{"formula": "tetradymite-type Bi2Te2Se", "sg": "R-3m, rhombohedral", "case": "temperature: 600, bands: hse06, carriers: electrons, doping: 19", "xc": "AMSET without the carriers' screening of phonons (r2SCAN's bands fitted to HSE06's, with spin-orbit coupling)", "share of polar phonons in the pure crystal's scattering of electrons at 600 K [%]": 89, "rate at which polar phonons scatter electrons in the pure crystal at 600 K [per ps]": 73.5, "conductivity with 10¹⁹ electrons per cm³ at 600 K by AMSET [S/cm]": 175, "Seebeck coefficient with 10¹⁹ electrons per cm³ at 600 K by AMSET [μV/K]": -199}
{"formula": "BiCuTe2", "sg": "P3m1", "xc": "DFT-r2SCAN", "electronic permittivity": 26.71}
{"formula": "AgHg2AlTe4", "sg": "I-42m, tetragonal", "xc": "DFT-HSE06", "lattice thermal conductivity along a at 300 K by the Boltzmann equation in HSE06 [W/(m K)]": 1.22, "lattice thermal conductivity along b at 300 K by the Boltzmann equation in HSE06 [W/(m K)]": 1.22, "lattice thermal conductivity along c at 300 K by the Boltzmann equation in HSE06 [W/(m K)]": 1.09, "free path beyond which half of the heat is carried at 300 K by the Boltzmann equation in HSE06 [nm]": 108.3, "mean lattice thermal conductivity with one isotope of each element at 300 K by the Boltzmann equation in HSE06 [W/(m K)]": 1.18, "share of the heat-carrying phonons' scattering that is by four-phonon collisions at 300 K by the Boltzmann equation in HSE06 [%]": 30.6}
{"formula": "CdAlBiTe", "sg": "Pca2_1, orthorhombic", "case": "temperature: 300", "xc": "Boltzmann equation in the hybrid HSE06", "mean lattice thermal conductivity at 300 K by the Boltzmann equation in HSE06 [W/(m K)]": 3.83, "lattice thermal conductivity in HSE06 at 300 K in the worst direction [W/(m K)]": 3.51, "ratio of the lattice thermal conductivity in HSE06 at 300 K in the best direction to that in the worst": 1.23, "mean width of the phonons, as a share of their frequency, in HSE06 at 300 K [%]": 1.2, "share of the lattice thermal conductivity that is tunnelling between modes at 300 K by the Boltzmann equation in HSE06 [%]": 1.50}
{"formula": "Sc9Al3O2", "sg": "P-3m1, trigonal", "xc": "DFT-r2SCAN", "bulk modulus [GPa]": 91}
{"formula": "Mn3Zn11", "sg": "Cmmm", "xc": "DFT-r2SCAN", "energy of formation [eV per atom]": -0.1}
{"formula": "VMnCoGa", "sg": "F-43m", "case": "no spin", "xc": "DFT-r2SCAN", "shear modulus [GPa]": 135, "Young's modulus [GPa]": 339}
{"formula": "AgHg2BSe4", "sg": "I-4, tetragonal", "xc": "r2SCANh", "net moment [μB per atom]": 0.0}
{"formula": "LaRhGa2", "sg": "Cmmm, orthorhombic", "xc": "DFT-r2SCAN", "density [g/cm³]": 7.60, "energy above competing phases [meV/atom]": 41, "cohesive energy [eV/atom]": 4.59, "states at Fermi level [per eV per atom]": 0.68}
{"formula": "CdGa2Se4", "sg": "I4/m, tetragonal", "xc": "r2SCAN+rVV10", "density [g/cm³]": 5.29, "energy above competing phases [meV/atom]": 87, "cohesive energy [eV/atom]": 3.25, "expt.": "CdGa2Se4 (thiogallate type (defect chalcopyrite), I-4): density = 5.34 g/cm³"}
{"formula": "CdGaPS", "sg": "R3m, rhombohedral", "xc": "Boltzmann equation in r2SCAN", "share of the lattice thermal conductivity that is tunnelling between modes at 300 K by the Boltzmann equation in r2SCAN [%]": 0.00, "ratio of the best direction's lattice thermal conductivity to the worst's at 300 K by the Boltzmann equation in r2SCAN": 1.30, "lattice thermal conductivity in r2SCAN at 300 K in the worst direction [W/(m K)]": 16.0, "mean width of the phonons, as a share of their frequency, at 300 K by the Boltzmann equation in r2SCAN [%]": 0.70, "mean lattice thermal conductivity at 300 K by the Boltzmann equation in r2SCAN [W/(m K)]": 19.06}
{"formula": "Cs2Fe2ZrMo6O24", "sg": "P-1", "xc": "r2SCAN+U", "net moment [μB per atom]": 0.0}
{"formula": "La5N4H", "sg": "C2/m", "xc": "r2SCAN+rVV10", "volume [Å³ per atom]": 18}
{"formula": "Sc2Hf3N4", "sg": "C2/m", "xc": "isotropic Eliashberg theory in r2SCAN", "superconducting temperature by isotropic Eliashberg theory in r2SCAN [K]": 1.9}
{"formula": "Cu2CdIn2Se5", "sg": "C222_1, orthorhombic", "case": "(011) surface", "xc": "DFT-r2SCAN", "ionization potential [eV]": 5.2}
{"formula": "Sc6In2N", "sg": "Fm-3m", "case": "(111) surface", "xc": "DFT-r2SCAN", "surface energy [J/m²]": 1.2}
{"formula": "ScTeS", "sg": "Cmcm, orthorhombic", "xc": "the bands' velocities (r2SCAN, with PBEsol's spin-orbit correction)", "plasma energy in r2SCAN, with any correction for spin-orbit coupling [eV]": 3.59}
{"formula": "Y2Zn3", "sg": "Cmcm, orthorhombic", "xc": "DFT-r2SCAN", "spin polarisation of the current, negative for the minority spin [%]": 12, "lowest plasma frequency of any direction [eV]": 2.66, "highest plasma frequency of any direction [eV]": 4.91, "resistivity times mean free path [10⁻¹⁶ Ω m²]": 14.8, "resistivity times mean free path, along the best axis [10⁻¹⁶ Ω m²]": 9.9, "resistivity times mean free path, along the worst axis [10⁻¹⁶ Ω m²]": 34.1}
{"formula": "β-AgVO3", "sg": "Cm, monoclinic", "xc": "r2SCAN+rVV10", "net moment [μB per atom]": 0.0}
{"formula": "LiV(HAsO4)(AsO4)", "sg": "Pc, monoclinic", "xc": "r2SCAN+U", "net moment [μB per atom]": 0.1}
{"formula": "SrVSe3", "sg": "P2_1, monoclinic", "case": "(011) surface", "xc": "DFT-r2SCAN", "remark": "perhaps lowered by a distortion", "surface energy [J/m²]": 0.3}
{"formula": "MgNi6ZnN2", "sg": "Fm-3m, cubic", "xc": "DFT-r2SCAN", "volume [Å³ per atom]": 11}
{"formula": "La3HgO2", "sg": "Immm", "xc": "linear response in r2SCAN", "electron-phonon coupling λ": 0.53}
{"formula": "Cs2SnSe3", "sg": "C2/m, monoclinic", "xc": "r2SCAN+rVV10", "bulk modulus [GPa]": 15}